{"formula": "Hf7WO16(110) slab", "sg": "P1", "xc": "r2SCAN", "remark": "may be polar", "E_surf [J/m2]": 1.53}
{"formula": "EuZnGe", "sg": "P63/mmc", "case": "(11-24) surface", "xc": "r2SCAN+rVV10", "E_surf [J/m2]": 1.18}
{"formula": "La3BiO7(011) slab", "sg": "Cmcm", "xc": "r2SCAN", "E_surf [J/m2]": 0.80}
{"formula": "BaMg8Hg16Cd7S32", "sg": "I-42m", "case": "(102) surface", "xc": "r2SCAN", "E_surf [J/m2]": 0.44}
{"formula": "Ga2AlAsTe3(20-1) slab", "sg": "Cm", "xc": "r2SCAN", "E_surf [J/m2]": 0.44}
{"formula": "Sr5In2Bi6", "sg": "Pbam", "case": "(130) surface", "xc": "r2SCAN+rVV10", "E_surf [J/m2]": 0.58}
{"formula": "YRuO3", "sg": "Pnma", "case": "(001) surface", "xc": "r2SCAN", "E_surf [J/m2]": 1.68}
{"formula": "BiHgO3", "sg": "R-3c", "case": "(0001) surface", "xc": "r2SCAN", "E_surf [J/m2]": 0.24}
{"formula": "hafnium tritelluride(102) slab", "sg": "P2_1/m", "xc": "LDA", "remark": "perhaps lowered by a distortion", "E_surf [J/m2]": 0.28}
{"formula": "L11 PdAg", "sg": "R-3m", "case": "(02-21) surface", "xc": "r2SCAN+rVV10", "E_surf [J/m2]": 1.71}
{"formula": "BaOsGa3(210) slab", "sg": "Pm-3m", "xc": "PBEsol", "E_surf [J/m2]": 1.26}
{"formula": "YRhO3(201) slab", "sg": "Pnma", "xc": "r2SCAN", "E_surf [J/m2]": 1.87}
{"formula": "ZrV3O9", "sg": "Cc", "case": "(110) surface", "xc": "r2SCAN+U", "E_surf [J/m2]": 0.68}
{"formula": "BaAg2Al3(11-21) slab", "sg": "P6/mmm", "xc": "r2SCAN", "E_surf [J/m2]": 0.88}
{"formula": "Sr2As(100) slab", "sg": "I4/mmm", "xc": "r2SCAN", "E_surf [J/m2]": 0.50}
{"formula": "gallium iodate(11-20) slab", "sg": "P6_3", "xc": "r2SCAN", "remark": "perhaps lowered by a distortion", "E_surf [J/m2]": 0.49}
{"formula": "In2O(PO4)", "sg": "P-1", "case": "(10-2) surface", "xc": "r2SCAN", "E_surf [J/m2]": 0.66}
{"formula": "Zr7Pd3(30-31) slab", "sg": "P6_3mc", "xc": "r2SCAN", "E_surf [J/m2]": 1.68}
{"formula": "Sr16CrSi7O32", "sg": "P1", "case": "(100) surface", "xc": "r2SCAN", "E_surf [J/m2]": 0.98}
{"formula": "Ba2AgZn3(111) slab", "sg": "Fmmm", "xc": "r2SCAN", "E_surf [J/m2]": 0.51}
{"formula": "LuOsB2(101) slab", "sg": "Pnma", "xc": "r2SCAN", "E_surf [J/m2]": 2.24}
{"formula": "Al2CS(0001) slab", "sg": "P-3m1", "xc": "r2SCAN", "E_surf [J/m2]": 0.03}
{"formula": "TbAl4(100) slab", "sg": "Imma", "xc": "r2SCAN", "E_surf [J/m2]": 1.21}
{"formula": "zinc hexafluorosilicate(01-12) slab", "sg": "R-3", "xc": "r2SCAN+rVV10", "E_surf [J/m2]": 0.56}
{"formula": "Ca3Ag3Zn8(123) slab", "sg": "Immm", "xc": "r2SCAN+rVV10", "E_surf [J/m2]": 1.08}
{"formula": "orthorhombic lanthanum ferrite(121) slab", "sg": "Pnma", "xc": "r2SCAN+U", "remark": "perhaps lowered by a distortion", "E_surf [J/m2]": 1.15}
{"formula": "CsNbN2(331) slab", "sg": "Fd-3m", "xc": "r2SCAN+rVV10", "E_surf [J/m2]": 1.50}
{"formula": "Ba8La15ScO32", "sg": "R-3m", "case": "(21-31) surface", "xc": "r2SCAN", "remark": "perhaps lowered by a distortion", "E_surf [J/m2]": 0.91}
{"formula": "Ag8Cd3Ge4WTe12Se4(001) slab", "sg": "Cm", "xc": "r2SCAN+rVV10", "E_surf [J/m2]": 0.31}
{"formula": "Zr2Be2In", "sg": "P4/mbm", "case": "(201) surface", "xc": "r2SCAN", "E_surf [J/m2]": 1.91}
{"formula": "Al2AsP(112) slab", "sg": "P-4m2", "xc": "r2SCAN+rVV10", "E_surf [J/m2]": 1.06}
{"formula": "SrAg26F27", "sg": "Fm-3m", "case": "(110) surface", "xc": "r2SCAN", "E_surf [J/m2]": 0.46}